| compound | system | theory | remark | energy required for removal at the least strongly held site found, any ligands being taken from the surface [eV] |
|---|---|---|---|---|
| hydrogen-terminated (100) surface of Si0.5Ge0.5 in the 2×1 reconstruction, each dimer atom singly capped, following adsorption of 1.6 oxygen atoms per square nanometer | removal of one surface atom as SiH(g), 1.23 nm² cell | r2SCAN+rVV10 | not checked against measurements; a rebuilt layer, which a real surface needn't reach; an upper bound; one random arrangement of the alloy | 5.65 |
| H-covered TiN(100) at a coverage of 11.2 H atoms/nm², starting from the clean surface | removal of one surface atom as NH3(g), 0.71 nm² cell | RPBE//r2SCAN+rVV10 | not checked against measurements; a rebuilt layer, which a real surface needn't reach; an upper bound | 0.55 |
| H-adsorbed Si(111) (θ = 7.8 H/nm², clean starting surface: 2×2 with adatoms and rest atoms) | removal of one surface atom as SiH(g), 1.53 nm² cell | rev-vdW-DF2//r2SCAN+rVV10 | not checked against measurements; a rebuilt layer, which a real surface needn't reach; an upper bound | 5.38 |
| initially bare Al(100), after adsorbing 25.1 O per nm² | removal of one surface atom as Al(g), 1.27 nm² cell | RPBE//r2SCAN+rVV10 | not checked against measurements; a rebuilt layer, which a real surface needn't reach; an upper bound | 3.93 |